First-principles data

[ωB97X-D3(BJ)] gaseous SiF2(OEt), name: ethoxodifluorosilicon: Si–F distance (center to ligand) = 1.593 angstrom, Si-O internuclear distance = 1.622 angstrom, θ(F–Si–F) = 107 degrees, smallest ∠(F–Si–O) = 107 degrees, ∠(F–Si–O)_max = 110 degrees
[ωB97X-D3(BJ)] activated complex of the gas-phase reaction in which Si2H6 silylates InF3 to yield In(SiH3)F2 and SiH3F, reaction path with spin multiplicity 1: d(Si–F) of the forming bond = 1.87 angstrom, Mayer bond order (MBO) of the Si–F bond being formed = 0.56
[ωB97X-D3(BJ)] gaseous SiF2Cl2⁻, doublet, anion of: dichlorodifluorosilane: Si–F distance (center to ligand) = 1.624 angstrom, Si–Cl distance (center to ligand) = 2.256 angstrom, θ(Cl–Si–Cl) = 161 degrees, ∠Cl–Si–F = 96 degrees, θ(F–Si–F) = 104 degrees
[ωB97X-D3(BJ)] gaseous SiF2(OMe)⁺, singlet, cation of: difluoro(methoxo)silicon: Si–F distance (center to ligand) = 1.532 angstrom, Si-O internuclear distance = 1.530 angstrom, θ(F–Si–F) = 116 degrees, smallest ∠(F–Si–O) = 120 degrees, ∠(F–Si–O)_max = 125 degrees
[B3LYP-D4/C-PCM] first intermediate in the aqueous cleavage of the Si-F bond of Si(OH)3-F by water (helped by H3PO4), 3 further explicit waters, etchant at 1 mol/L, associative path; at this point: adduct: Si-F bond distance (bond to the leaving group) = 1.687 angstrom
[B3LYP-D4/C-PCM] intermediate in the aqueous cleavage of the Si-F bond of Si(SiH3)3-F (a cluster model of silicon after a halogen's etch) by OH⁻, 2 further explicit waters, etchant at 1 mol/L, associative path; at this point: adduct: Si-F bond distance (bond to the leaving group) = 2.100 angstrom, length of the new Si-O bond = 1.770 angstrom, entering group–reaction centre–leaving group bond angle = 177 degrees
[ωB97X-D3(BJ)] gaseous SiF2(NCO), name: difluoro(isocyanato)silicon: Si–F distance (center to ligand) = 1.591 angstrom, Si-N internuclear distance = 1.702 angstrom, θ(F–Si–F) = 107 degrees, ∠F–Si–N = 108 degrees
[ωB97X-D3(BJ)] gaseous SiFI, name: fluoroiodosilylene: Si-F internuclear distance = 1.608 angstrom, Si-I internuclear distance = 2.456 angstrom, ∠F–Si–I = 100 degrees